Formula  Symmetry  Method  Result
PdTe5  P-3m1  DFT-r2SCAN  density ρ 7.19 g/cm³; energy above the convex hull of competing phases 67 meV/atom; E_coh 2.68 eV/atom; N(EF) 0.39 per eV per atom
Zn4NaSb3  P63/mmc  DFT-PBEsol  density ρ 5.58 g/cm³; energy above the convex hull of competing phases 32 meV/atom; N(EF) 0.05 per eV per atom